DFT results

[DFT-r2SCAN] RuO(OH) (Pmn2₁): formation energy = -0.99 eV/atom
[r2SCAN+rVV10] Cs₂TlAs₃P₄ (Pnma): formation energy = -0.35 eV/atom
[DFT-HSE06] Pt2SnO6 (Pm): formation energy = -0.84 eV/atom
[DFT-PBEsol] Cu2GeO3 (Cmc21): formation energy = -0.91 eV/atom